First-principles data

| compound | system | theory | remark | thermodynamic threshold (T = 0 K) [eV] |
|---|---|---|---|---|
| the gas-phase dissociative electron attachment e⁻ + PO(OMe)2 → P(OMe)2⁻ + O | - | r2SCAN-D4//ωB97X-D3(BJ) | not checked against measurements | 5.11 |
| gas-phase dissociative electron attachment e⁻ + Ga(NMe2)2 → Ga(NMe2) + NMe2⁻ | - | CCSD(T)//ωB97X-D3(BJ) | not checked against measurements | 0.59 |
| the gas-phase ion-pair formation e⁻ + Ir(hfac)(C2H4) → Ir(hfac)⁻ + C2H4⁺ + e⁻ | hfac: hexafluoroacetylacetonato | PBE0-D3(BJ)//ωB97X-D3(BJ) | not checked against measurements | 11.00 |
| allyl cation formation by electron impact in the gas phase (e + Zn(C3H5) → C3H5⁺ + Zn + 2e) | - | CCSD(T)//ωB97X-D3(BJ) | not checked against measurements | 8.24 |
| C<sub>2</sub>H<sub>3</sub>F + H⁺ + 2e⁻ channel in the electron ionization of gas-phase CH<sub>3</sub>CHF | parent molecule: 1-fluoroethyl radical | r2SCAN-D4//ωB97X-D3(BJ) | not checked against measurements | 15.34 |
| polar dissociation of an isolated Nb(NH<sub>2</sub>)<sub>3</sub> molecule to Nb(NH<sub>2</sub>)<sub>2</sub>⁺ and NH<sub>2</sub>⁻ by electron impact | - | CCSD(T)//ωB97X-D3(BJ) | not checked against measurements | 9.58 |
| gas-phase ion-pair dissociation e⁻ + NH<sub>2</sub>Br → NHBr⁺ + H⁻ + e⁻ | - | r2SCAN-D4//ωB97X-D3(BJ) | not checked against measurements; a ground state's spin is unsure | 13.13 |
| I-loss channel forming FeI(CO)<sub>2</sub>⁻ in DEA to gaseous FeI<sub>2</sub>(CO)<sub>2</sub> | - | ωB97M-V//ωB97X-D3(BJ) | not checked against measurements; a ground state's spin is unsure; spin-contaminated | 0.10 |
| gas-phase ion-pair formation e⁻ + SiHMeCl → SiHCl⁻ + CH3⁺ + e⁻ | - | CCSD(T)//ωB97X-D3(BJ) | not checked against measurements | 11.09 |
| gas-phase dissociative electron attachment e⁻ + SnEt2 → SnEt + C2H5⁻ | - | PBE0-D3(BJ)//ωB97X-D3(BJ) | not checked against measurements | 2.46 |
| the gas-phase dissociative electron attachment e⁻ + SeH(NMe2) → Se(NMe2)⁻ + H | - | B2GP-PLYP-D3(BJ)//ωB97X-D3(BJ) | not checked against measurements | 1.26 |
| gas-phase dissociative electron attachment e⁻ + SiH3Et → SiH3⁻ + C2H5 | - | CCSD(T)//ωB97X-D3(BJ) | not checked against measurements | 2.19 |
| gas-phase dissociative electron attachment e⁻ + CuCl(SMe2) → Cu(SMe2)⁻ (as loosely held pieces) + Cl | - | B2GP-PLYP-D3(BJ)//ωB97X-D3(BJ) | not checked against measurements; a ground state's spin is unsure | 4.21 |
| gas-phase dissociative electron attachment e⁻ + CH3CF=CH2 → CH2=CF + CH3⁻ | parent molecule: 2-fluoropropene | B2GP-PLYP-D3(BJ)//ωB97X-D3(BJ) | not checked against measurements | 4.53 |
| the gas-phase dissociative ionization e⁻ + Ru(Me-amd)(CO) → Ru(CO)⁺ + Me-amd + 2 e⁻ | Me-amd: N,N'-dimethylacetamidinato | PBE0-D3(BJ)//ωB97X-D3(BJ) | not checked against measurements | 10.95 |
| gas-phase electron-impact dissociative ionization W(C<sub>6</sub>H<sub>6</sub>)(CO)<sub>3</sub> + e⁻ → CO⁺ + W(C<sub>6</sub>H<sub>6</sub>)(CO)<sub>2</sub> + 2e⁻ | - | PBE0-D3(BJ)//ωB97X-D3(BJ) | not checked against measurements | 16.76 |
| the gas-phase dissociative ionization e⁻ + RuH2(PF3)4 → RuH2(PF3)3 + PF3⁺ + 2 e⁻ | - | ωB97M-V//ωB97X-D3(BJ) | not checked against measurements | 13.28 |
| gas-phase ion-pair formation e⁻ + In(acac) → In⁺ + acac⁻ + e⁻ | acac: acetylacetonato | PBE0-D3(BJ)//ωB97X-D3(BJ) | not checked against measurements | 6.92 |
| gas-phase dissociative electron attachment e⁻ + SeCl(NHMe) → Se(NHMe) + Cl⁻ | - | ωB97M-V//ωB97X-D3(BJ) | not checked against measurements | -1.02 |
| gas-phase ion-pair formation e⁻ + GaMeI → GaI⁺ + CH3⁻ + e⁻ | - | PBE0-D3(BJ)//ωB97X-D3(BJ) | not checked against measurements | 10.08 |
| gas-phase ion-pair formation e⁻ + Mo(NtBu)F → Mo(NtBu)⁺ + F⁻ + e⁻ | - | r2SCAN-D4//ωB97X-D3(BJ) | not checked against measurements | 8.90 |
| the gas-phase dissociative ionization e⁻ + SnI3 → SnI2 + I⁺ + 2 e⁻ | - | PBE0-D3(BJ)//ωB97X-D3(BJ) | not checked against measurements | 11.51 |
| gas-phase dissociative electron attachment e⁻ + Bi(vinyl) → Bi⁻ + C2H3 | - | PBE0-D3(BJ)//ωB97X-D3(BJ) | not checked against measurements | 1.06 |
| gas-phase ion-pair formation e⁻ + n-C6H14 → nBu⁺ (rearranged) + C2H5⁻ + e⁻ | parent molecule: hexane | PBE0-D3(BJ)//ωB97X-D3(BJ) | not checked against measurements | 11.01 |
| polar dissociation of an isolated WCl<sub>3</sub>(OH) molecule to WCl<sub>3</sub>⁺ and OH⁻ by electron impact | - | CCSD(T)//ωB97X-D3(BJ) | not checked against measurements; a ground state's spin is unsure | 10.59 |
| gas-phase dissociative ionization e⁻ + Mo(OMe) → Mo + OCH3⁺ (rearranged) + 2 e⁻ | - | CCSD(T)//ωB97X-D3(BJ) | not checked against measurements | 10.21 |
| gas-phase DEA channel (MgBr<sub>2</sub>)2 + e⁻ → MgBr<sub>2</sub>⁻ + MgBr<sub>2</sub> | - | PBE0-D3(BJ)//ωB97X-D3(BJ) | not checked against measurements | 0.41 |
| the gas-phase dissociative electron attachment e⁻ + CFClI → CFI⁻ + Cl | - | ωB97M-V//ωB97X-D3(BJ) | not checked against measurements | 1.13 |
| dissociative electron capture by gaseous RuCl3(NH2) to give RuCl2(NH2) + Cl⁻ | - | r2SCAN-D4//ωB97X-D3(BJ) | not checked against measurements | -0.67 |
| gas-phase dissociative electron attachment e⁻ + TaCl4(NHtBu) → TaCl3(NHtBu) + Cl⁻ | - | B2GP-PLYP-D3(BJ)//ωB97X-D3(BJ) | not checked against measurements | 0.33 |
| gas-phase dissociative ionization e⁻ + TeH(NMe2) → Te(NMe2) + H⁺ + 2 e⁻ | - | ωB97M-V//ωB97X-D3(BJ) | not checked against measurements | 15.97 |
| Cl-loss channel forming Ge(GeH<sub>3</sub>)Cl<sub>2</sub>⁻ in DEA to gaseous Ge(GeH<sub>3</sub>)Cl<sub>3</sub> | - | ωB97M-V//ωB97X-D3(BJ) | not checked against measurements | 0.73 |